Calculated properties

Si diffusion along the Σ3 (110) twist grain boundary in bcc Mo was studied in RPBE (remark: the same calculation in r2SCAN missed its lab check), where its migration energy of the Si–vacancy pair on Mo sites along [1-12] equals 1.26 eV, its migration energy of the Si–vacancy pair on Mo sites along [1-1-1] equals 1.26 eV, its migration energy of the Si interstitial or interstitialcy along [1-12] equals 1.25 eV and its migration energy of the Si interstitial or interstitialcy along [1-1-1] equals 1.63 eV.